Calculated properties

r2SCAN and r2SCAN+rVV10 predicts that Sr6Te3Se2S [C2/m] has a largest ωLO among the polar modes of 218 1/cm.
r²SCAN gives RbC4N5 [P21/c] a largest ωLO among the polar modes of 2302 1/cm.
r2SCAN and r2SCAN+rVV10 gives BaAg2SnSe3S [P1] a largest ωLO among the polar modes of 352 1/cm.
r²SCAN predicts that AlMnSi [Pnma] has a largest ωLO among the polar modes of 520 1/cm.